First-principles data

Ba2LaOsO6 (space group C2/m) by r2SCAN => magnetization M 0.0 μB/atom
LiMn$_3$Te$_4$ (space group P$\bar{3}$m1) by r2SCAN => magnetization M 0.5 μB/atom